Computed values

r²SCAN+SOC predicts that the (100) surface of Pt2CuIn in I4/mmm (4.0 Å film) has a work function of 4.81 eV.
r²SCAN+SOC gives the (100) surface of Ba3Sr2Ca in Cmmm (16.6 Å film) a work function of 2.46 eV.
rev-vdW-DF2 gives a slab model of the (11-20) surface of ordered Ba0.5Sr0.5F (thickness ≈ 9 Å, indices referred to the ordered cell) a work function of 2.11 eV.
DFT-PBEsol predicts that the Sn2HfMg (10-10) surface in R-3m (thickness t = 8.6 Å) has a work function of 3.86 eV.
TM predicts that a slab model of the (001) surface of SnZrMg (approximately 8 Å thick, indexed in the ordered unit cell, with Si on the outermost Sn sites) has a work function of 3.95 eV.
DFT (LDA) gives the (11-20) surface of CaScB4 in P6/mmm (4.8 Å film) a work function of 3.45 eV.
DFT (LDA) gives the SnAgSb (110) surface in F-43m (thickness t = 11.9 Å) a work function of 4.57 eV.
r²SCAN-L predicts that a (10-11) film of Mg2LaAs2 (about 10 Å thick (on the ordered crystal's own axes), with Bi for the outermost As) has a work function of 4.33 eV.
DFT (LDA) gives a slab model of the (110) surface of IrMnTaTi (ca. 9 Å thick, outermost iridium exchanged for platinum) a work function of 4.70 eV.
r²SCAN+SOC predicts that the (100) surface of CuNiO2 in C2/m (12.1 Å film) (remark: doubtful) has a work function of 4.57 eV.
DFT-r2SCAN gives the Ga2Ir2Ta2Zr (10-11) surface in R-3m (thickness t = 3.7 Å) a work function of 4.63 eV.
DFT-HSE06 gives a (010) film of Sr4RhAg (about 14 Å thick (on the ordered crystal's own axes), with La for the outermost Sr) a work function of 2.85 eV.
BEEF-vdW gives a slab model of the (100) surface of Ni2PdZr2 (thickness ≈ 10 Å, indices referred to the ordered cell) a work function of 3.91 eV.
DFT-PBEsol gives a slab model of the (100) surface of Cu2YSi2 (slab thickness of about 8 Å) a work function of 4.22 eV.
DFT-PBEsol predicts that the Al2Ga2YLa (11-20) surface in P-3m1 (thickness t = 8.6 Å) has a work function of 4.01 eV.
DFT (LDA) gives a two-dimensional (2D) nanosheet of HfSTe in P3m1 (1L nanosheet) (remark: doubtful) a work function of 5.10 eV.
HSEsol predicts that the Ru5Nb3Ti2 (100) surface in C2/m (thickness t = 19.4 Å) has a work function of 3.97 eV.
DFT-PBEsol predicts that the (100) surface of AuSn4Sb2 in C2/m (5.9 Å film) (remark: doubtful) has a work function of 4.31 eV.
HSE12 gives the HfSc2B6 (10-10) surface in P6/mmm (thickness t = 18.8 Å) a work function of 3.77 eV.
DFT-PBEsol predicts that the Co7Rh3 (010) surface in Amm2 (thickness t = 12.8 Å) has a work function of 4.48 eV.
DFT-r2SCAN predicts that the GaRuCrV (110) surface in F-43m (thickness t = 8.4 Å) (remark: doubtful) has a work function of 4.68 eV.
DFT-PBEsol gives the NiIrScMg (110) surface in F-43m (thickness t = 11.0 Å) a work function of 4.00 eV.
DFT-PBEsol predicts that the Ta3Hf2 (001) surface in C2/m (thickness t = 5.8 Å) has a work function of 3.48 eV.
BEEF-vdW predicts that the neutral In vacancy (site 3 of 5) in a sheet of GaIn5TeSe5 (36-atom supercell) (remark: doubtful) has a work function of 5.70 eV.
rVV10 gives a two-dimensional (2D) nanosheet of TlMoOI4 in C2 (3 ML) (remark: not the ground state) a work function of 5.40 eV.
DFT-HSE06 gives the Ag5Se (10-10) surface in P-62m (thickness t = 17.5 Å) a work function of 5.05 eV.
DFT-HSE06 predicts that the (10-10) surface of BaRh2Sn in P63/mmc (11.8 Å film) has a work function of 3.09 eV.
PBEsol+SOC predicts that the VUC2 (100) surface in Pnma (thickness t = 5.5 Å) has a work function of 3.60 eV.
HISS gives the TaSiP (100) surface in P4/nmm (thickness t = 5.1 Å) a work function of 5.00 eV.
DFT-HSE06 predicts that a slab model of the (010) surface of InBi2SbTe6 (thickness ≈ 10 Å, indices referred to the ordered cell) has a work function of 4.29 eV.
DFT-HSE06 predicts that the Sn2Rh (101) surface in I4/mcm (thickness t = 10.6 Å) has a work function of 4.44 eV.
r²SCAN+D3(BJ) predicts that the Ca6O5F (010) surface in C2/m (thickness t = 15.2 Å) has a work function of 2.99 eV.